First-principles data

[DFT-HSE06] Σ99 (557)[1-10] symmetric tilt grain boundary in diamond-cubic C (remark: from thin grains and few k-points, so it can be tenths of an eV off; a lower structure may exist; the cell has a built-in field): calculated band gap = 5.46 eV, highest occupied level relative to the bulk valence band maximum = -0.27 eV, lowest empty level relative to the bulk conduction band minimum = -0.18 eV
[HSE06 on r²SCAN geometries] InP in F-43m, constant hydrostatic P = −2 GPa, tension ∥ [100], other σij relaxed, σ and ε referenced to the state under P alone (remark: on a coarse k-mesh that may miss the band edges): band gap (at r2SCAN's highest stress) = 0.00 eV
[HSE06 on r²SCAN geometries] Si in Fd-3m, in compression along [110], other stresses relaxed (remark: on a coarse k-mesh that may miss the band edges): band gap (at r2SCAN's highest stress) = 0.00 eV
[DFT-HSE06] SnO2 (rutile) (201)[010] STGB (remark: from thin grains and few k-points, so it can be tenths of an eV off; the two grains' band edges are offset, which narrows the gap; may depend on the cell's size): calculated band gap = 2.64 eV, highest occupied level relative to the bulk valence band maximum = -0.01 eV, lowest empty level relative to the bulk conduction band minimum = -0.21 eV
[G0W0 from r²SCAN] free-standing monolayer SnSe (puckered): calculated band gap = 2.22 eV
[HSE06 on r²SCAN geometries] GaAs in F-43m, under a constant hydrostatic pressure of 8 GPa, in tension along [100], other stresses relaxed, stress and strain counted from the hydrostatic state (remark: past the first instability in r2SCAN; on a coarse k-mesh that may miss the band edges): band gap (at r2SCAN's highest stress) = 0.00 eV
[DFT-HSE06] free-standing monolayer GeSe (puckered): calculated band gap = 1.91 eV
[HSE06 on r²SCAN geometries] Al2O3 in R-3c, corundum-type structure, in tension along [10-1-1], other stresses relaxed (remark: on a coarse k-mesh that may miss the band edges): band gap (at r2SCAN's highest stress) = 7.14 eV